When Zn₂GaSe₃Br (P1, triclinic) is calculated with r²SCAN with spin-orbit coupling, the Rashba coefficient of the conduction edge in r2SCAN is 0.02 eV Å and the valley splitting of the valence edge in r2SCAN is 0.000 meV.
When SbB₃O₆ (C2, monoclinic) is calculated with r²SCAN with spin-orbit coupling, the Rashba coefficient of the conduction edge in r2SCAN is 0.22 eV Å, the share of the conduction edge's spins on one axis in r2SCAN is 73 %, the overall share of the conduction edge's spins on one axis in r2SCAN is 73 % and the valley splitting of the valence edge in r2SCAN is 0.000 meV.